DFT results

BaCu2Al, (10-10)-oriented slab, film thickness ~7 Å, plane indexed on the ordered lattice, Co replacing the outermost Cu atoms; HSE06; calculated energy gap: 0.00 eV
corundum-type dititanium trioxide; LAK (remark: doubtful: it includes the strain energy of another functional's geometry); ΔHf: -3.20 eV/atom; vs measured: formation enthalpy = -367 kcal/mol (298 K)
Ti4Fe3Pd in P4/mmm, Al substituting for Fe (site 1 of 3), 1 in 12; PBEsol; DOS within ~0.4 eV of EF: 0.901 states/eV per atom; spin polarization near the Fermi level: 16.90 %; total magnetization of the cell: 2.268 μB; max. atomic spin moment ms: 0.592 μB
tetragonal nickel tantalate in P4_2/mnm, No. 136, Cr_Ni center, 12.5% Cr substitution; r²SCAN; total magnetization of the cell: 16 μB; max. atomic spin moment ms: 2.562 μB
rhombohedral In3Te in R-3m, No. 166, neutral H_i center, simulation box of 28 atoms; PBEsol; DOS within ~0.4 eV of EF: 0.394 states/eV per atom
wurtzite-derived zinc silicon nitride, Bi_Zn center, 1/8 substitution; r2SCAN+D4 (remark: doubtful: it includes the strain energy of another functional's geometry); substitution energy: 5.79 eV
rhombohedral La2Ru3Ni in R-3m, No. 166; vdW-DF-C09; calculated energy gap: 0.00 eV
α-digallium tetrabromide; PBEsol; calculated minimum vertical band gap: 2.453 eV
tetragonal Cd4SnS5(001) in I4/mmm, No. 139, 13.6 Å thin film; rev-vdW-DF2 (remark: doubtful); work function φ: 4.41 eV
monoclinic TaWS3Se in Cm, No. 8, Sb_Ta center, 16.7% Sb substitution; vdW-DF3-opt1; DOS within ~0.4 eV of EF: 0.349 states/eV per atom
MgScIrNi in F-43m, (110) surface, 6.6 Å film; PET-OMat-S (machine-learned potential); surface energy γ: 1.47 J/m^2
orthorhombic TaCoP in Pnma, No. 62; SevenNet-l3i5 (machine-learned potential); ΔHf: -0.86 eV/atom
rhombohedral Zr2B in R-3m, No. 166; r²SCAN; a-axis lattice constant: 3.204 angstrom; lattice constant c: 34.48 angstrom
tetragonal Pt4GaSn in P4/mmm, No. 123, neutral Pt_Sn center, 24-atom supercell, elemental reference states; SCAN+rVV10 (remark: doubtful: it includes the strain energy of another functional's geometry); formation energy E_f: 2.55 eV
Cu3Au-type Mn3Pt, Sn_Pt center, 12.5% Sn substitution; PBEsol+DMFT; highest long-lived on-site d-electron moment in the paramagnetic (PM) phase: 3.743 μB; largest instantaneous d-shell magnetic moment: 3.863 μB
orthorhombic BaSr2O3 in Immm, No. 71; MACE-MPA-0+D3(BJ) (machine-learned potential) (remark: without LO-TO splitting); highest Γ-point phonon frequency: 340 cm⁻¹
tetragonal trigermanium tetranitride in I4_1/amd, No. 141, Mn_Ge center (6-fold site), 1/12 substitution; optPBE-vdW; calculated largest energy gap near the Fermi level: 0.965 eV; calculated gap between the highest occupied and lowest unoccupied levels: 0.965 eV
P2S7 in P-1; HSE06+D3; a-axis lattice constant: 6.256 angstrom; unit-cell parameter b: 6.522 angstrom; lattice constant c: 11.33 angstrom
tetragonal La2Y2Ge2O(100) in I4/mmm, No. 139, 6.8 Å thin film; r2SCAN+D3(BJ)-ATM; surface energy γ: 1.24 J/m^2
tetragonal Co3Zn in P4/mmm, No. 123; PBEsol; volume per atom: 11.0 A^3/atom
cubic Mo3Zn2N in P4_132, No. 213; PBEsol; compression modulus: 247 GPa
rhombohedral SnGeSeTe in R3m, No. 160, neutral Te_Sn center, simulation box of 28 atoms; mBJ (remark: doubtful); total magnetization of the cell: 2 μB; max. atomic spin moment ms: 0.602 μB
B1 americium monophosphide(001), 11.3 Å thin film; PBEsol; calculated energy gap: 0.00 eV
rhombohedral Ti2VMoC4(11-20) in R3m, No. 160, 4.5 Å thin film; r²SCAN; DOS within ~0.2 eV of EF: 0.447 states/eV per atom
Pd20Te7 in R-3, Au substituting for Pd (site 3 of 4), 1 in 20; PBEsol; DOS within ~0.4 eV of EF: 0.438 states/eV per atom
hexagonal CaScB4(11-20) in P6/mmm, No. 191, 9.5 Å thin film; HSE06; calculated energy gap: 0.00 eV
hexagonal CsRbLa2O4(11-20) in P-6m2, No. 187, 7.4 Å thin film; r²SCAN; calculated minimum vertical band gap: 2.289 eV
beta-zinc molybdenum oxide(001), 9.7 Å thin film; PBEsol; IP: 7.74 eV
orthorhombic Sr2SnP2 in Cmc2_1, No. 36; LDA; electron effective mass m*: 0.30 m_e
cubic WCrMn4 in F-43m, No. 216, Sb_Cr center, 1/4 substitution; PBEsol; substitution energy: 0.85 eV
OsSbTe in P21/c, (100) surface, 12.1 Å film; PBEsol; electron affinity χ: 4.52 eV
trigonal Ti4V2C3N3 in P3m1, No. 156; TM (remark: doubtful: it includes the strain energy of another functional's geometry); ΔHf: -1.25 eV/atom